crystal & symmetry & case & method & remark & mean distance from the Sb site to its 6 nearest neighbours [Å] \\
\hline
tantalum niobium antimonide TaNbSb$_{2}$ & Cm & - & DFT (PBEsol) & - & 2.781 \\
SbAuS$_{3}$ & C2/c & - & DFT (PBE) & - & 2.814 \\
Li$_{2}$ScSbS$_{4}$ & C2/m & - & DFT (r2SCAN) & - & 2.712 \\
TaSbO$_{5}$ & Pm & - & DFT (PBEsol) & - & 1.982 \\
SbI$_{3}$ & R-3 & on the lattice of AsI3 & r2SCAN+D3(BJ) & doubtful & 3.009 \\
Pb$_{2}$Sb$_{2}$Te$_{5}$ & Cm & - & DFT (PBEsol) & - & 3.086 \\
Al2TaSbO8 & P2 & - & DFT (r2SCAN) & - & 1.994 \\
SbSn2 & P2 & - & DFT (PBEsol) & - & 3.096 \\
Ge$_{2}$Sb$_{2}$Te$_{5}$ & Cm & - & DFT (PBE) & - & 3.092 \\